- FeTeSe (Pmn2₁): mTASK hole mass (harmonic mean over directions) 0.511 m_e
- SnCd6S3Te4 (Cm), on the lattice of SnGe6S3Te4: DFT (PBEsol) (remark: doubtful: a label or description may not fit the structure that was computed) mean distance from the Cd site to its first shell of neighbours 2.748 Å
- VW (P4/nmm): HSE06 hybrid DFT volume 14.4 Å³/atom
- ordered Mg₀.₅Zn₀.₅Ag (P4/mmm): HSE06 hybrid DFT (remark: doubtful) mean Fermi velocity 14.52 10⁵ m/s